Computed values

W (Im-3m), V migration by the vacancy mechanism, path: the lowest for long-range travel, on W's site, paired with a vacancy of W by PBEsol → migration barrier 1.83 eV
hexagonal lanthanum oxide (#164), point defect Cr_La, M_tot = 2 μ_B at q = +1, M_tot = 3 μ_B at q = 0 by DD-r²SCAN (remark: the host also self-traps holes; such values missed their lab check) → vertical emission energy if radiative (hole capture at charge 0) 1.41 eV, vertical photoionization energy (hole release from charge +1) 4.81 eV
rutile TiO2 (P42/mnm), Mo on Ti's site, net spin 2 μB at charge 0 and 3 μB at charge -1, in a metastable form at charge 0 by DD-r²SCAN (remark: depends on the cell's size) → transition level above valence band (0/-1) 2.74 eV, transition level below conduction band (0/-1) 0.73 eV
zinc-blende SiGe (F-43m), Ga on Si's site next to a vacancy of Ge, an ordered alloy, net spin 0 μB at charge +1 and 1 μB at charge 0 by DD-r²SCAN (remark: the same atoms are lower as another defect) → mass-weighted displacement ΔQ between the charge states (+1/0) 3.24 amu^½ Å, largest displacement of an atom between the charge states (+1/0) 0.26 Å